According to GGA-PBEsol, PtLa (space group P63/mmc) has a computed band-gap energy of 0.00 eV. In experiments on PtLa (Cmcm), the band gap is 0 eV (a metal, no gap).